Calculated properties

compound & symmetry & theory & modulus of rigidity [GPa] & E [GPa] & Poisson's ratio & density [g/cm³] & bulk modulus under hydrostatic loading [GPa] & universal anisotropy & measured \\
\hline
AgO24P6Sn4 & No. 2 & DFT-r2SCAN & 35.4 & 90.3 & 0.28 & 4.14 & 64.8 & 2.7 & - \\
AlLaMg2 & No. 63 & DFT-r2SCAN & 33.0 & 80.3 & 0.22 & 3.51 & 45.7 & 1.2 & - \\
As8AuNi3 & No. 148 & DFT-r2SCAN & 73.5 & 183 & 0.25 & 8.01 & 121 & 0.48 & - \\
alpha-Dy2S3 & - & DFT-r2SCAN & 46.5 & 118 & 0.27 & 6.52 & 85.5 & 0.28 & density 6.55 g/cm³ (orthorhombic) \\
Al2FeLaZn & No. 123 & DFT-r2SCAN & 49.2 & 121 & 0.23 & 5.26 & 74.1 & 2.1 & - \\
Co3FeNi8 & No. 162 & DFT-r2SCAN & 96.9 & 253 & 0.31 & 9.12 & 218 & 0.28 & - \\
SmAgAs2 & Pnma & DFT-r2SCAN & 47.5 & 120 & 0.26 & 7.94 & 81.7 & 0.22 & - \\
La5S7 & No. 12 & r2SCAN+rVV10 & 30.7 & 80.7 & 0.31 & 4.75 & 71.2 & 0.44 & La5S7 (phase not stated): density 4.87 g/cm³ (x-ray) \\
RuVZr & No. 74 & DFT-r2SCAN & 62.5 & 169 & 0.36 & 8.25 & 195 & 0.48 & - \\
Al3Ba2Ga4Mg & No. 115 & DFT-r2SCAN & 36.4 & 88.5 & 0.21 & 4.68 & 51.5 & 0.26 & - \\
CoAu4Zn5 & P4/mmm & DFT-r2SCAN & 30.8 & 85.9 & 0.39 & 13 & 135 & 5.3 & - \\
CoGaSc & No. 189 & DFT-r2SCAN & 47.1 & 123 & 0.31 & 6.23 & 107 & 0.61 & - \\
CoGa3Pr8 & No. 186 & DFT-r2SCAN & 14.5 & 39.3 & 0.35 & 6.78 & 41.8 & 2.4 & - \\
CaLa2Pd2 & No. 127 & DFT-r2SCAN & 10.8 & 30.4 & 0.41 & 6.50 & 54.9 & 3.3 & - \\
AuF6Pd & No. 14 & DFT-r2SCAN & 11.2 & 29.9 & 0.34 & 6.13 & 30.5 & 13 & - \\
Zr6FeGe2 & P-62m & DFT-r2SCAN & 53.9 & 139 & 0.29 & 6.93 & 108 & 1.1 & - \\